Simulation summary

| Formula | Symmetry | Method | Birefringence | Refractive index | experiment |
|---|---|---|---|---|---|
| Ag₂Ta₄O₁₁ | R3̄c | r²SCAN, of the electrons alone, at long wavelengths | 0.094 | 2.349 | - |
| GdTaO₄ | I4₁/a | HSE06, on the structure from r²SCAN, of the electrons alone, at long wavelengths | 0.042 | 2.020 | - |
| perovskite SmCrO₃ | - | HSE06, on the structure from r²SCAN, of the electrons alone, at long wavelengths | 0.025 | 2.172 | - |
| HfMo₂O₈ | C2/m | r²SCAN, of the electrons alone, at long wavelengths | 0.172 | 2.028 | - |
| PbHfO3 | Pbam | HSE06, of the electrons alone, at long wavelengths | 0.037 | 2.268 | - |
| α-SrSiO3 | C2/c | r²SCAN, of the electrons alone, at long wavelengths | 0.036 | 1.623 | refractive index 1.599 (at 589 nm, in the basal plane) |
| InGa₂AlO₆ | P2₁/m | r²SCAN, of the electrons alone, at long wavelengths | 0.040 | 1.906 | - |
| orthorhombic NdFeO₃ | - | HSE06, on the structure from r²SCAN, of the electrons alone, at long wavelengths | 0.025 | 2.266 | size of the birefringence 0.08 (single crystal, at 0-2.0 THz, between a and c axes, negligible temperature dependence, THz time-domain spectroscopy) |
| Hf3GeO8 | I-42m | r²SCAN, of the electrons alone, at long wavelengths | 0.078 | 2.126 | - |
| CaGeO₃ | C2/c | r²SCAN, of the electrons alone, at long wavelengths | 0.087 | 1.735 | - |
| HoTaO4 | C2/c | r²SCAN, of the electrons alone, at long wavelengths | 0.123 | 2.079 | - |
| Ca₅Ge₃O₁₁ | P1̄ | r²SCAN, of the electrons alone, at long wavelengths | 0.031 | 1.777 | - |
| Zr3SiO8 | I-42m | r²SCAN, of the electrons alone, at long wavelengths | 0.069 | 2.149 | - |
| Hf3SnO8 | P2 | HSE06, of the electrons alone, at long wavelengths | 0.062 | 2.018 | - |
| CaSi2B2O8 | P-1 | r²SCAN, of the electrons alone, at long wavelengths | 0.015 | 1.787 | CaSi2B2O8 (danburite): refractive index 1.63 (at 589 nm, birefringent); CaSi2B2O8 (danburite, Pnma): size of the birefringence 0.006 (single crystal, at 589 nm) |
| tetragonal GdNbO₄ | - | HSE06, on the structure from r²SCAN, of the electrons alone, at long wavelengths | 0.057 | 2.063 | - |
| LaY7O12 | C2/c | HSE06, of the electrons alone, at long wavelengths | 0.002 | 1.894 | - |
| monoclinic Sr₂ScSbO₆ | - | HSE06, of the electrons alone, at long wavelengths | 0.008 | 1.926 | - |
| CaGa4O7 | C2/c | r²SCAN, of the electrons alone, at long wavelengths | 0.043 | 1.775 | - |
| BaTa₂O₆ | P3̄1m | HSE06, of the electrons alone, at long wavelengths | 0.215 | 1.872 | - |
| La₃InO₆ | Cmc2₁ | r²SCAN, of the electrons alone, at long wavelengths | 0.060 | 2.051 | - |
| TlV₂SbO₈ | Pnma | HSE06, of the electrons alone, at long wavelengths | 0.029 | 1.893 | - |
| La₆MoO₁₂ | R3̄ | r²SCAN, of the electrons alone, at long wavelengths | 0.071 | 2.140 | - |
| SrCaLaBiO₆ | Pc | r²SCAN, of the electrons alone, at long wavelengths | 0.037 | 2.042 | - |